{"formula": "rhombohedral AlCo3Y2", "sg": "R-3m", "xc": "r2SCAN", "K0 [GPa]": 95}